Computed values

Calculations on the (11-20) surface of GaAlO3 (R3c) (7.4 Å film) with HSE06@PBE yield an IP of 8.4 eV.

Calculations on a sheet of γ-InSe (R3m) (1 layer) with HSE06@PBE yield an IP of 6.4 eV.

Calculations on a sheet of HfSn3S6Se2 with GGA-PBEsol yield an IP of 6.2 eV.

With LDA, we obtain for a freestanding sheet of PtS₂ (P-3m1) (layer count 3) an IP of 5.5 eV.